DFT results

Compound & Symmetry & Case & Functional & Remark & Formation energy [eV] \\
\hline
CoRh$_{2}$LaB & #123 & neutral cobalt antisite on the lanthanum site, 30-atom cell, from the pure elements & vdW-DF-cx & doubtful: it includes the strain energy of another functional's geometry & 3.67 \\
Cd4HgSSe4 & Imm2 & neutral Se vacancy (site 3 of 4), 30-atom cell, from the pure elements & PBEsol & - & 2.61 \\
In$_{5}$AgLa & #123 & neutral lanthanum antisite on the silver site, 28-atom cell, from the pure elements & vdW-DF-cx & doubtful: it includes the strain energy of another functional's geometry & 1.60 \\
Pt4Ni3 & R3 & neutral Pt-on-Ni antisite, 28-atom cell, Pt-rich & PET-OMat-S (machine-learned potential) & - & -0.03 \\
RhMo$_{2}$V$_{3}$ & #123 & neutral vacant vanadium site (next to 4 Mo, 4 Rh and 6 V), 24-atom cell, from the pure elements & r2SCAN+D3(BJ) & - & 2.57 \\
Mg4AlNbO8 & F-43m & neutral Nb vacancy, 56-atom cell, from the pure elements & SCAN+rVV10 & doubtful: it includes the strain energy of another functional's geometry & 17.78 \\
YGe & #15 & neutral interstitial carbon, 32-atom cell, Ge-rich & PBEsol & - & 1.87 \\
ZnMo$_{2}$O$_{4}$ & #2 & neutral vacant molybdenum site (site 2 of 2), 42-atom cell, from the pure elements & r2SCAN+SOC & doubtful: it includes the strain energy of another functional's geometry & 0.80 \\
In2Ga2AsSb3 & Amm2 & neutral As vacancy, 32-atom cell, from the pure elements & r2SCAN-L & doubtful: it includes the strain energy of another functional's geometry & 2.39 \\
Al$_{2}$Ga$_{3}$In$_{2}$Sb$_{7}$ & #44 & neutral vacant antimony site (site 3 of 7), 28-atom cell, from the pure elements & PBEsol & - & 2.03 \\
Ga$_{5}$InN$_{5}$As & #8 & neutral vacant nitrogen site (site 4 of 5), 36-atom cell, from the pure elements & r2SCAN & - & 1.71 \\
MoTa$_{3}$ & #139 & neutral tantalum antisite on the molybdenum site, 32-atom cell, Mo-rich & r2SCAN & - & 0.41 \\
Hf2Co6B & P4/mmm & neutral Hf-on-Co antisite (13-fold site), 36-atom cell, from the pure elements & MACE-MPA-0 (machine-learned potential) & - & 0.42 \\
RuSrGe$_{3}$ & #194 & neutral vacant germanium site, 30-atom cell, from the pure elements & PET-OMAD-S (machine-learned potential) & - & 1.38 \\
PtSnZr$_{2}$Se$_{8}$ & #156 & neutral vacant selenium site (site 8 of 8), 36-atom cell, from the pure elements & rVV10 & - & 1.86 \\
Ni$_{4}$PtCo$_{2}$Fe & #47 & neutral nickel antisite on the cobalt site, 32-atom cell, from the pure elements & SevenNet-0 (machine-learned potential) & - & 0.01 \\